Simulation summary

| formula | system | theory | remark | net Mo GPC at 100 °C [atoms/nm²] |
|---|---|---|---|---|
| thermal ALD of Mo on Mo(321) using CpMo(CO)2(η3-C3H5) followed by H2O | doses: 10 Pa for 2 s then 100 Pa for 10 s, with 5 s purges | a mean-field microkinetic model on optB88-vdW//rev-vdW-DF2 (worse than guessing on published processes) | this model missed its lab check; every site acts as a step edge in the model; the precursor already loosens a ligand as it lands; the model has no sink for the precursor's carbon, so any that stays limits growth; saturation is unsure, as dense layers rebuild the surface; no growth of Mo, with solid C favoured; that may be false, as this functional puts deposition too far uphill | 0.00 |